Calculated properties

We ran r2SCAN+rVV10 on Rb3Sr2Te6U [C2/m] and found that its Rb 4p electron count per atom (filled states) is 6.0, its band center ε_4p − E_VBM of occupied Rb states is -10.64 eV, its U 6d electron count per atom (filled states) is 2.6, its U 5f electron count per atom (filled states) is 2.9, its band center ε_5f − E_VBM of occupied U states is -0.45 eV and its Te 5s electron count per atom (filled states) is 1.8. When IO7VZn2 [Pc] is calculated with r2SCAN, the O 2p electron count per atom (filled states) is 5.0 and the band center ε_2p − E_VBM of occupied O states is -2.59 eV.